Task: estimate the DFT-PBEsol result for intermetallic LaHf2Zr [Pmm2].
Answer: formation energy 0.19 eV per atom

Task: estimate the DFT-r2SCAN result for a 2D slab of W2Mo2Se3STe4 (+1% biaxial strain in its plane).
Answer: mean electron effective mass 0.44 electron masses

Task: estimate the DFT-r2SCAN result for the lutetium titanium silicide LuTiSi [P4/nmm].
Answer: lowest optical phonon at the zone centre (negative if imaginary) 95.39 cm⁻¹

Q: What does PET-OMAD-S (machine-learned potential) give for InBAl2N4 [Pmm2]?
A: The formation energy is -0.37 eV per atom.